First-principles data

Q: What does MACE-MPA-0 (machine-learned potential) give for V6TeSe (P3, #143)?
A: The formation enthalpy is -0.1 eV atom⁻¹.

Task: estimate the r2SCAN meta-GGA result for SrBaZrVO6 (F-43m, #216).
Answer: formation enthalpy -3.3 eV atom⁻¹

Task: estimate the HSE06 hybrid DFT result for TiNi4 (R-3m, #166) (remark: doubtful: the cell isn't fully relaxed).
Answer: formation enthalpy 0.0 eV atom⁻¹

Task: estimate the DFT-LDA result for SrAu2B2 (Fddd, #70) (remark: doubtful: it includes the strain energy of another functional's geometry).
Answer: formation enthalpy 0.1 eV atom⁻¹

Q: What does r2SCAN meta-GGA give for Rb2BaSiSe4 (I-42m, #121)?
A: The formation enthalpy is -1.3 eV atom⁻¹.

Task: estimate the DFT (PBEsol) result for La6C2SnSb (Fm-3m).
Answer: formation enthalpy -0.5 eV atom⁻¹

Task: estimate the rVV10 result for CoMnO2F2 (Cmmm, #65) (remark: not the ground state).
Answer: formation enthalpy -1.8 eV atom⁻¹

Q: What does DFT (PBEsol) give for Hg2SeTe (P3m1, #156)?
A: The formation enthalpy is -0.1 eV atom⁻¹.

Q: What does DFT (PBEsol) give for CoZr4N5 (I4/m, #87) (remark: not the ground state)?
A: The formation enthalpy is -1.5 eV atom⁻¹.

Task: estimate the DFT-LDA result for Ti4MoCu3 (P4/mmm, #123) (remark: doubtful: it includes the strain energy of another functional's geometry).
Answer: formation enthalpy 0.0 eV atom⁻¹

Task: estimate the PET-OMat-S (machine-learned potential) result for InAl5B2N8 (P3m1, #156).
Answer: formation enthalpy -0.9 eV atom⁻¹

Q: What does DFT (PBEsol) give for In5AgCu (I4mm, #107)?
A: The formation enthalpy is 0.0 eV atom⁻¹.